Calculated properties

crystal & symmetry & system & functional & remark & result \\
\hline
anti-ReO3 Cu$_3$N & - & Cr atom occupying a Cu lattice site (Cr$_{Cu}$), 1 of 24 replaced & SOGGA & doubtful: the moment doesn't fit the electron count, so bands are partly filled on this k-mesh & net spin moment of the cell 3.758 μB; largest spin moment on one atom 3.094 μB \\
Mo3S5Te & - & neutral Mo vacancy (next to 6 S) in a sheet, 27-atom cell & DFT (r2SCAN) & doubtful: the moment doesn't fit the electron count, so bands are partly filled on this k-mesh & net spin moment of the cell 2.5 μB; largest spin moment on one atom 0.210 μB \\
monoclinic MgV$_2$O$_6$ & #12 & Sn atom occupying a vanadium lattice site (Sn$_{V}$), 1 of 12 replaced & DFT (PBEsol) & - & net spin moment of the cell 1 μB; largest spin moment on one atom 0.526 μB \\
Ge2N2O & Cm & W substituting for Ge, 1 in 12 & DFT (r2SCAN) & - & net spin moment of the cell 2 μB \\
monoclinic LiRuBi$_2$O$_6$ & #14 & Sn atom occupying a Bi lattice site (Sn$_{Bi}$), 1 of 8 replaced & DFT (r2SCAN) & not the ground state & net spin moment of the cell 11 μB; largest spin moment on one atom 1.650 μB \\
rhombohedral NaBa$_3$RuO$_6$ & #167 & Co atom occupying a Ru lattice site (Co$_{Ru}$), 1 of 4 replaced & DFT-LDA & not the ground state; doubtful: the moment doesn't fit the electron count, so bands are partly filled on this k-mesh & net spin moment of the cell 9.982 μB; largest spin moment on one atom 1.703 μB \\
BaSrMg2Bi4 & I4mm & Pb substituting for Bi (site 2 of 3), 1 in 20 & DFT (r2SCAN) & doubtful & net spin moment of the cell 0.500 μB; largest spin moment on one atom 0.038 μB \\
orthorhombic C$_3$N & #65 & neutral C-on-N antisite defect (C$_{N}$), 32 atoms/cell & r2SCAN+D4 & doubtful: the moment doesn't fit the electron count, so bands are partly filled on this k-mesh & net spin moment of the cell 0.556 μB; largest spin moment on one atom 0.105 μB \\
Ba6S5Te & C2/m & Bi substituting for Te, 1 in 4 & DFT (r2SCAN) & - & net spin moment of the cell 1 μB; largest spin moment on one atom 0.567 μB \\
ReMo$_3$S$_7$Te & No. 6 & neutral V$_{S}$ (site 1 of 7), simulation box of 24 atoms & HSE06+D3(BJ) & - & net spin moment of the cell 0.000 μB; largest spin moment on one atom 0.731 μB \\
Ba2SiSe4 & Ama2 & neutral Ba vacancy (8-fold site), 28-atom cell & DFT-LDA & doubtful: the moment doesn't fit the electron count, so bands are partly filled on this k-mesh & net spin moment of the cell 1.497 μB; largest spin moment on one atom 0.218 μB \\
monoclinic Sr$_3$MoO$_6$ & #14 & P atom occupying an O lattice site (P$_{O}$) (site 3 of 3), 1 of 24 replaced & DFT (PBEsol) & doubtful: the moment doesn't fit the electron count, so bands are partly filled on this k-mesh & net spin moment of the cell 0.762 μB; largest spin moment on one atom 0.227 μB \\
RuK$_2$F$_2$Cl$_4$ & No. 12 & Cs$_{K}$ center, sublattice concentration 1/8 & HLE16 & - & net spin moment of the cell 8.001 μB; largest spin moment on one atom 1.735 μB \\
stishovite (SiO$_2$) & #136 & Ir atom occupying a Si lattice site (Ir$_{Si}$), 1 of 16 replaced & DFT (PBEsol) & - & net spin moment of the cell 1 μB; largest spin moment on one atom 0.470 μB \\
orthorhombic Na$_2$UO$_4$ & #55 & Sr atom occupying a Na lattice site (Sr$_{Na}$), 1 of 8 replaced & DFT (r2SCAN) & - & net spin moment of the cell 1 μB; largest spin moment on one atom 0.242 μB \\
wurtzite-stannite Cu$_2$HgSiS$_4$ & - & Mo atom occupying a Hg lattice site (Mo$_{Hg}$), 1 of 4 replaced & OFR2 & - & net spin moment of the cell 2 μB; largest spin moment on one atom 1.410 μB \\